Simulation summary

r2SCAN+rVV10 run on Tl2MnSnTe4 (thallium manganese tin telluride) (space group I-42m, No. 121) finished: in-plane electron effective mass m*ab = 0.29 m_e, electron effective mass along c = 0.34 m_e
r2SCAN run on Sr2AcPaO6 (strontium actinium protactinium oxide) (space group P2_1/c, No. 14) finished: electron effective mass me* at 16° from a = 16 m_e, electron effective mass me* at 16° from the (001) normal = 43 m_e